Computed values

Task: estimate the r2SCAN result for an Al vacancy near the interface of pseudomorphic Al0.5Ga0.5N on GaN(0001) (1.0 Å into the Al0.5Ga0.5N from interface 2, the N face, (000-1), of GaN against Al0.5Ga0.5N, at a site bonded to 4 N) (remark: one site in one model; a metastable level in HSE06; the defect moves or rebonds away from this site; not converged with the cell's size; the same calculation in HSE06 missed its lab check).
Answer: defect transition level (+3/+2) above E_V of GaN 0.38 eV

Task: estimate the HISS result for a Ga vacancy near the interface of SiO2 on the polar faces of GaN (5.9 Å into GaN from interface 1, Ga-polarity (0001) face of GaN touching SiO2, 4 bonds to N) (remark: one site in one model; the same calculation in HSE06 missed its lab check).
Answer: defect transition level (0/-1) above E_V of GaN 1.61 eV

Q: What does HISS give for an O vacancy with 2 N in place of 2 O beside it near the interface of Al2O3 on GaN(0001) (depth 0.8 Å in a-Al2O3 from interface 1 with the Ga face (0001) of GaN) (remark: one site in one model; a metastable level in HSE06; its depth differs with its charge; the same calculation in HSE06 missed its lab check)?
A: The defect transition level (-1/-2) above E_V of GaN is 3.08 eV.

Q: What does TASK give for an N vacancy near the interface of HfO2 on GaN(0001) (1.5 Å into the GaN from interface 1, the Ga face, (0001), of GaN against HfO2) (remark: one site in one model; a metastable level in HSE06; the same calculation in HSE06 missed its lab check)?
A: The defect transition level (0/-1) above E_V of GaN is 2.18 eV.

Q: What does r2SCAN give for interstitial H in the near-interface region of the Al2SiO5/GaN(0001) system (a-Al2SiO5 on Ga-face GaN(0001), interface 1, 1.8 Å into the a-Al2SiO5, 1 O neighbours for q = +1, 1 Si for q = -1) (remark: one site in one model; includes a wider rearrangement of the stack; not converged with the cell's size; its depth differs with its charge; the same calculation in HSE06 missed its lab check)?
A: The defect transition level (+1/-1) above E_V of GaN is 2.27 eV.

Task: estimate the HISS result for Si on N's site near the interface of Si3N4 on the polar faces of GaN (3.9 Å into the GaN from interface 1, the Ga face, (0001), of GaN against Si3N4) (remark: one site in one model; a metastable level in HSE06; includes a wider rearrangement of the stack; the same calculation in HSE06 missed its lab check).
Answer: defect transition level (+2/+1) above E_V of GaN 3.07 eV and defect transition level (+1/0) above E_V of GaN 2.57 eV

Task: estimate the TASK result for gallium vacancy in the vicinity of the interface between a pseudomorphic Al0.25Ga0.75N layer and GaN(0001) (4.2 Å into the GaN from interface 2 (N-face (000-1) GaN against Al0.25Ga0.75N), site bonded to 4 N) (remark: one site in one model; the same calculation in HSE06 missed its lab check).
Answer: defect transition level (0/-1) above E_V of GaN 0.88 eV, defect transition level (-1/-2) above E_V of GaN 1.31 eV and defect transition level (-2/-3) above E_V of GaN 1.74 eV